Simulation summary

Crystal  Space group  Functional  Result
tetragonal lanthanum nickel borocarbide  I4/mmm, tetragonal  r2SCAN meta-GGA  rms displacement along one axis at 298 K (La) 0.069 Å; rms displacement along one axis at 298 K (Ni) 0.073 Å; rms displacement along one axis at 298 K (B) 0.080 Å; rms displacement along one axis at 298 K (C) 0.077 Å
silinaite (NaLiSi2O5·2H2O)  -  r2SCAN meta-GGA  rms displacement along one axis at 298 K (Na) 0.132 Å; rms displacement along one axis at 298 K (Li) 0.110 Å; rms displacement along one axis at 298 K (H) 0.177 Å; rms displacement along one axis at 298 K (Si) 0.075 Å; rms displacement along one axis at 298 K (O) 0.111 Å
orthorhombic Y3VO6  Cmc21, orthorhombic  r²SCAN+U  rms displacement along one axis at 298 K (Y) 0.068 Å; rms displacement along one axis at 298 K (V) 0.067 Å; rms displacement along one axis at 298 K (O) 0.080 Å
monoclinic barium gadolinium fluoride  C2/c, monoclinic  r2SCAN meta-GGA  rms displacement along one axis at 298 K (Ba) 0.094 Å; rms displacement along one axis at 298 K (Gd) 0.078 Å; rms displacement along one axis at 298 K (F) 0.115 Å
Ca6Al7O16  I-43d  r2SCAN meta-GGA  rms displacement along one axis at 298 K (Ca) 0.083 Å; rms displacement along one axis at 298 K (Al) 0.067 Å; rms displacement along one axis at 298 K (O) 0.086 Å
trigonal Sr2Zn2O2TeS  P3m1, trigonal  r2SCAN meta-GGA  rms displacement along one axis at 298 K (Sr) 0.098 Å; rms displacement along one axis at 298 K (Zn) 0.109 Å; rms displacement along one axis at 298 K (O) 0.100 Å; rms displacement along one axis at 298 K (Te) 0.099 Å; rms displacement along one axis at 298 K (S) 0.095 Å
orthorhombic NaHoGeO4  Pnma, orthorhombic  r2SCAN meta-GGA  rms displacement along one axis at 298 K (Na) 0.109 Å; rms displacement along one axis at 298 K (Ho) 0.068 Å; rms displacement along one axis at 298 K (Ge) 0.069 Å; rms displacement along one axis at 298 K (O) 0.088 Å
cubic CuIr2S4  -  r2SCAN meta-GGA  rms displacement along one axis at 298 K (Cu) 0.096 Å; rms displacement along one axis at 298 K (Ir) 0.069 Å; rms displacement along one axis at 298 K (S) 0.073 Å
monoclinic Ge3AsP2  C2/m, monoclinic  r²SCAN+rVV10  rms displacement along one axis at 298 K (Ge) 0.099 Å; rms displacement along one axis at 298 K (As) 0.104 Å; rms displacement along one axis at 298 K (P) 0.101 Å
rhombohedral GaCr3TiSe8  R3m, rhombohedral  r2SCAN meta-GGA  rms displacement along one axis at 298 K (Ga) 0.087 Å; rms displacement along one axis at 298 K (Cr) 0.085 Å; rms displacement along one axis at 298 K (Ti) 0.093 Å; rms displacement along one axis at 298 K (Se) 0.088 Å
Na3MoO4Cl  P4/nmm  r2SCAN meta-GGA  rms displacement along one axis at 298 K (Na) 0.126 Å; rms displacement along one axis at 298 K (Mo) 0.091 Å; rms displacement along one axis at 298 K (O) 0.126 Å; rms displacement along one axis at 298 K (Cl) 0.121 Å
rhombohedral ZnP2N4  R-3, rhombohedral  r2SCAN meta-GGA  rms displacement along one axis at 298 K (Zn) 0.066 Å; rms displacement along one axis at 298 K (P) 0.050 Å; rms displacement along one axis at 298 K (N) 0.065 Å
tetragonal Ta5Ni4P4  I4/m, tetragonal  r2SCAN meta-GGA  rms displacement along one axis at 298 K (Ta) 0.054 Å; rms displacement along one axis at 298 K (Ni) 0.066 Å; rms displacement along one axis at 298 K (P) 0.058 Å
Zn2Mn3O8  P63mc  r²SCAN+U  rms displacement along one axis at 298 K (Zn) 0.073 Å; rms displacement along one axis at 298 K (Mn) 0.058 Å; rms displacement along one axis at 298 K (O) 0.071 Å
α-HgI2  P42/nmc  r²SCAN+rVV10  rms displacement along one axis at 298 K (Hg) 0.213 Å; rms displacement along one axis at 298 K (I) 0.203 Å
A15 Zr3Au  Pm-3n  r2SCAN meta-GGA  rms displacement along one axis at 298 K (Zr) 0.078 Å; rms displacement along one axis at 298 K (Au) 0.077 Å
CrOSe  C2/m  r2SCAN meta-GGA  rms displacement along one axis at 298 K (Cr) 0.067 Å; rms displacement along one axis at 298 K (O) 0.074 Å; rms displacement along one axis at 298 K (Se) 0.084 Å
wurtsalt ZnZrN2  -  r2SCAN meta-GGA  rms displacement along one axis at 298 K (Zn) 0.084 Å; rms displacement along one axis at 298 K (Zr) 0.064 Å; rms displacement along one axis at 298 K (N) 0.066 Å
Sr5CaS6  C2/m  r²SCAN+rVV10  rms displacement along one axis at 298 K (Sr) 0.090 Å; rms displacement along one axis at 298 K (Ca) 0.096 Å; rms displacement along one axis at 298 K (S) 0.092 Å
rhombohedral Zn3Al2SeS5  R3, rhombohedral  r2SCAN meta-GGA  rms displacement along one axis at 298 K (Zn) 0.109 Å; rms displacement along one axis at 298 K (Al) 0.096 Å; rms displacement along one axis at 298 K (Se) 0.101 Å; rms displacement along one axis at 298 K (S) 0.097 Å
monoclinic SrGaSbO5  C2/c, monoclinic  r2SCAN meta-GGA  rms displacement along one axis at 298 K (Sr) 0.101 Å; rms displacement along one axis at 298 K (Ga) 0.069 Å; rms displacement along one axis at 298 K (Sb) 0.059 Å; rms displacement along one axis at 298 K (O) 0.087 Å
MgMnO3  Pnma  r²SCAN+U  rms displacement along one axis at 298 K (Mg) 0.080 Å; rms displacement along one axis at 298 K (Mn) 0.050 Å; rms displacement along one axis at 298 K (O) 0.070 Å
orthorhombic LaCrSe3  Pnma, orthorhombic  r2SCAN meta-GGA  rms displacement along one axis at 298 K (La) 0.088 Å; rms displacement along one axis at 298 K (Cr) 0.079 Å; rms displacement along one axis at 298 K (Se) 0.083 Å
LaSc3(BO3)4  C2/c  r2SCAN meta-GGA  rms displacement along one axis at 298 K (La) 0.087 Å; rms displacement along one axis at 298 K (Sc) 0.070 Å; rms displacement along one axis at 298 K (B) 0.075 Å; rms displacement along one axis at 298 K (O) 0.093 Å